First-principles data

HSE06 ΔSCF on r2SCAN+rVV10 geometries run on (101) face of alpha-cristobalite SiO2 carrying 4.9 hydroxyls per square nanometre as single silanols, surface O atom (bonded to H and Si, and to Al of the adsorbate; donating an H bond to O; 0.1 Å below the adsorbate-free surface's top heavy atom) beside intact adsorbed Al(iBu)3, surface coverage 0.61 nm⁻² (remark: its lab check passed, but had no case like this) finished: oxygen 1s ionisation energy referred to the adsorbate-free surface's vacuum level after calibration against a single measured line = 539.13 eV, O 1s relative binding energy (substrate line set to zero) = 1.18 eV